Pt<sub>6</sub>Ni<sub>2</sub>Al, thin (001)-oriented layer, ≈8-Å-thick layer with the outermost Pt substituted by Ir, indices in the ordered crystal's lattice basis by rMS-RPBEl (remark: doubtful) => total magnetic moment per atom 0.31 Bohr magnetons per atom
MgPd<sub>2</sub> [Pnma, orthorhombic] by DFT (PBEsol) => V/N 15.1 Å^3/atom